Simulation summary

compound, system, theory, remark, binding energy Eb of the zirconium 3d5/2 level with respect to the vacuum level of the surface without adsorbates (calibrated to one measured line) [eV]
"bare, unpassivated (1̄11) surface of the monoclinic polymorph of ZrO₂", "surface Zr atom (bonded to 6 O, and to C of the adsorbate; 0.9 Å below the adsorbate-free surface's top heavy atom) beside intact adsorbed ZnEt2, coverage = 0.75/nm2", HSE06 ΔSCF on r2SCAN+rVV10 geometries, "its lab check passed, but had no case like this; its calibration, in a metal, may not carry over; less sure for a transition metal in a compound", 186.75